DFT results

rSCAN predicts that hexagonal ordered KBeP₀.₅As₀.₅ (P6̄m2) has a hole mass (harmonic mean over directions) of 0.365 m_e.

DFT (PBEsol) gives MgTiIrGa (F-43m) a hole mass (harmonic mean over directions) of 0.706 m_e, a shear modulus (Hill average) of 61.04 GPa, a Young's modulus (Hill average) of 162.7 GPa, an elastic constant C11 of 191.3 GPa and an elastic constant C12 of 146.8 GPa.

DFT (r2SCAN) gives monoclinic Al₂ZnSe₃S (Cm) (remark: doubtful) a hole mass (harmonic mean over directions) of 0.703 m_e.

vdW-DF predicts that tetragonal ordered Cs₀.₅Rb₁.₅Te (P4̄m2) has a hole mass (harmonic mean over directions) of 2.215 m_e.

MS-B86bl predicts that rhombohedral ordered Mg₀.₄Zn₀.₆S₀.₂Te₀.₈ (R3m) has a hole mass (harmonic mean over directions) of 0.292 m_e.

r²SCAN+D3(BJ)-ATM+SOC gives rhombohedral ZnLiSH (R3̄m) a hole mass (harmonic mean over directions) of 0.618 m_e.

EV93 gives monoclinic HgCs₂Br₃Cl (Cm) (remark: doubtful) a hole mass (harmonic mean over directions) of 2.846 m_e.

HLE16 predicts that monoclinic ordered HgTeSe₀.₅S₁.₅ (Cm) has a hole mass (harmonic mean over directions) of 0.840 m_e.

DFT (PBEsol) gives trigonal Ag₃FrS₂ (P3̄m1) a hole mass (harmonic mean over directions) of 0.553 m_e, a shear modulus (Hill average) of 7.49 GPa, a Young's modulus (Hill average) of 18.82 GPa, an elastic constant C11 of 34.56 GPa and an elastic constant C12 of 12.83 GPa.

DFT (r2SCAN) predicts that ZnHfO3 (R-3) (remark: doubtful) has a hole mass (harmonic mean over directions) of 1.583 m_e.

r²SCAN+SOC gives monoclinic ordered Cs₀.₅Rb₀.₅LiZnS₂ (C2) a hole mass (harmonic mean over directions) of 0.734 m_e.

DFT (PBEsol) gives trigonal AlGa₅P₃As₃ (P3m1) a hole mass (harmonic mean over directions) of 0.170 m_e, a shear modulus (Hill average) of 46.78 GPa, a Young's modulus (Hill average) of 116.7 GPa, an elastic constant C11 of 147.9 GPa and an elastic constant C12 of 46.41 GPa.